Crystal & Symmetry & Method & Result \\
\hline
Sc5InAl4 & P4/mmm & r2SCAN & elastic constant (C11) 98.6 GPa; elastic constant (C12) 66.9 GPa; elastic constant (C13) 73.9 GPa; elastic constant (C33) 88.9 GPa; elastic constant (C44) 88.3 GPa; elastic constant (C66) 91.3 GPa \\
orthorhombic In2PdPt2SnY3 & #38 & r2SCAN & elastic constant (C44) 52.3 GPa; elastic constant (C55) 63.5 GPa; elastic constant (C66) 61.2 GPa \\
orthorhombic FMn2O3 & #38 & r²SCAN+U & elastic constant (C11) 405 GPa; elastic constant (C12) 128 GPa; elastic constant (C13) 90.5 GPa; elastic constant (C22) 495 GPa; elastic constant (C23) 30.5 GPa; elastic constant (C33) 133 GPa \\
monoclinic silver nickel platinum oxide (Ag3Ni3PtO8) & #12 & r²SCAN+U & elastic constant (C46) 0.5 GPa \\
monoclinic As3Ge2Mg2P & #5 & r2SCAN & elastic constant (C44) 37.7 GPa; elastic constant (C55) 26.1 GPa; elastic constant (C66) 42.4 GPa; elastic constant (C15) -16.4 GPa; elastic constant (C25) 2.6 GPa; elastic constant (C35) 8.1 GPa \\
triclinic Ag2Nb4O19Se4 & #2 & r2SCAN & elastic constant (C24) -2.8 GPa; elastic constant (C25) -1.9 GPa; elastic constant (C26) 25.3 GPa; elastic constant (C34) -22.6 GPa; elastic constant (C35) -3.2 GPa; elastic constant (C36) 15.5 GPa \\
hexagonal Ti3Rh2Ga3 intermetallic & #189 & r2SCAN & elastic constant (C11) 233 GPa; elastic constant (C12) 126 GPa; elastic constant (C13) 103 GPa; elastic constant (C33) 221 GPa; elastic constant (C44) 83.1 GPa \\
monoclinic Ti3TaFe intermetallic & #12 & r2SCAN & elastic constant (C46) -12.6 GPa \\
monoclinic thallium tin fluoride (TlSnF7) & #14 & r2SCAN & elastic constant (C11) 86.0 GPa; elastic constant (C12) 23.2 GPa; elastic constant (C13) 42.7 GPa; elastic constant (C22) 67.0 GPa; elastic constant (C23) 43.1 GPa; elastic constant (C33) 113 GPa \\
tetragonal Sc4ZrAg3 intermetallic & #123 & r2SCAN & elastic constant (C11) 104 GPa; elastic constant (C12) 49.8 GPa; elastic constant (C13) 73.0 GPa; elastic constant (C33) 80.4 GPa; elastic constant (C44) 47.5 GPa; elastic constant (C66) 34.5 GPa \\
hexagonal calcium zinc silicide (Ca2Zn6Si3) & #189 & r2SCAN & elastic constant (C11) 155 GPa; elastic constant (C12) 51.1 GPa; elastic constant (C13) 22.5 GPa; elastic constant (C33) 157 GPa; elastic constant (C44) 38.4 GPa \\
tetragonal In2Ga intermetallic & #140 & r2SCAN & elastic constant (C11) 51.7 GPa; elastic constant (C12) 41.5 GPa; elastic constant (C13) 43.7 GPa; elastic constant (C33) 50.7 GPa; elastic constant (C44) 4.6 GPa; elastic constant (C66) 5.8 GPa \\
monoclinic sodium hydrogen selenate (NaHSeO4) & #14 & r2SCAN & elastic constant (C44) 21.3 GPa; elastic constant (C55) 14.9 GPa; elastic constant (C66) 21.8 GPa; elastic constant (C15) 0.4 GPa; elastic constant (C25) 1.9 GPa; elastic constant (C35) 1.8 GPa \\
monoclinic Ba6SeTe5 & #12 & r²SCAN+rVV10 & elastic constant (C46) 11.0 GPa \\
monoclinic silver magnesium indium selenide (AgMgInSe3) & #8 & r²SCAN+rVV10 & elastic constant (C44) 17.1 GPa; elastic constant (C55) 14.4 GPa; elastic constant (C66) 9.1 GPa; elastic constant (C15) -2.3 GPa; elastic constant (C25) -4.8 GPa; elastic constant (C35) 6.1 GPa \\
rhombohedral Co2NbO24P6Ti3 & #146 & r²SCAN+U & elastic constant (C11) 235 GPa; elastic constant (C12) 110 GPa; elastic constant (C13) 87.1 GPa; elastic constant (C33) 167 GPa; elastic constant (C44) 52.8 GPa; elastic constant (C14) -5.6 GPa \\